DFT results

With HSE06+D3(BJ), we obtain for HRhTe2 (space group Pmn21) a mean atomic volume of 20.1 Å³ per atom.
With PET-MAD-S 1.6 (machine-learned potential), we obtain for In2At3 (space group I41/amd) a formation energy per atom of -0.51 eV atom⁻¹.